Task: estimate the HSE06-D3(BJ)//r2SCAN+rVV10 result for the etch step (*Ge)SiH(OH)2 → *GeH + Si(OH)2(g) (Si(OH)2 leaving) on Ge(111) surface with each topmost Ge atom bonded to one H atom (1.25 nm² supercell) (remark: r2SCAN+rVV10 missed its lab check on barriers; the group first parts from its back bond).
Answer: Ea 2.36 eV and reverse barrier height measured from the adsorbed product state 0.69 eV

Q: What does ωB97X-D3(BJ) give for the gas-phase silylation TaI5 + SiHCl3 → Ta(SiCl3)I4 + HI?
A: The singlet TS entropy relative to isolated reactants (T = 298 K, p = 1 bar) is -186.9 J/(mol K) and the ZPE correction to the singlet barrier height measured from the isolated reactants is -4.7 kJ/mol.